When TaGe in P63/mmc (at 4 GPa, started as NiAs type) is calculated with DFT-PBEsol, the atomic volume is 16 A^3/atom.
When KMn₂F₇ in Cmmm is calculated with DFT-r2SCAN, the net magnetization is 0.0 Bohr magnetons per atom.